Calculated properties

Calculations on monoclinic K3Pm2DySe6 (C2/m, monoclinic) with r2SCAN+rVV10 shifted to the HSE06 gap (remark: 4f levels left out) yield an onset of direct absorption at 1 per μm of 3.34 eV, a theoretical onset above band gap of 0.68 eV, an onset of direct absorption at 10 per μm of 3.46 eV, a direct absorption at 589 nm of 0.00 per μm and an efficiency of an ideal solar cell 0.5 μm thick by direct absorption of 1.6 %.
Calculations on tetragonal Ca2PtCu3Ga4 (P-4m2, tetragonal) with DFT (r2SCAN) yield an electrons per atom (filled shells, Ga 4p) of 2.6 and a band centre from the Fermi level (filled shells, Ga 4p) of -2.86 eV.
With DFT (r2SCAN), we obtain for tetragonal Sr2RhPt3Sn4 (P-4m2, tetragonal) a reflectance (450 nm) of 48 %, a reflectance (550 nm) of 60 %, a reflectance (633 nm) of 65 % and a reflectance (650 nm) of 66 %.
Calculations on monoclinic Sr2Sb2S5 (P21/c, monoclinic) with hybrid DFT (HSE06) yield a theoretical least direct gap of 2.63 eV, a theoretical band gap with spin-orbit coupling of 2.57 eV and a theoretical least direct gap with spin-orbit coupling of 2.60 eV.